[DFT-r2SCAN] Al3Ir2Sr2 in C2/m, No. 12: shear modulus = 40.2 GPa, Young's modulus = 103 GPa, Poisson ratio = 0.28, density = 6.97 g/cm³, hydrostatic bulk modulus = 74.5 GPa, universal anisotropy index = 1.3
[DFT-r2SCAN] Mg2Sb in P4/nmm, No. 129: states at the Fermi level = 0.37 per eV per atom